PBEsol+DMFT gives PtNi5 (P4/mmm) a highest long-lived on-site d-electron moment in the paramagnetic (PM) phase of 0.377 μ_B, a largest instantaneous d-shell magnetic moment of 1.056 μ_B and a QP mass enhancement of 2.280.
PBEsol+DMFT gives BaNiGe3 (Fmm2) a highest long-lived on-site d-electron moment in the paramagnetic (PM) phase of 0.036 μ_B, a largest instantaneous d-shell magnetic moment of 0.976 μ_B and a QP mass enhancement of 1.102.
PBEsol+DMFT predicts that CoRu2 (P-6m2) has a highest long-lived on-site d-electron moment in the paramagnetic (PM) phase of 0.587 μ_B, a largest instantaneous d-shell magnetic moment of 1.631 μ_B and a QP mass enhancement of 1.665.
PBEsol+DMFT gives Cu3Ni2Pt (Pm) a highest long-lived on-site d-electron moment in the paramagnetic (PM) phase of 0.305 μ_B, a largest instantaneous d-shell magnetic moment of 1.019 μ_B and a QP mass enhancement of 1.855.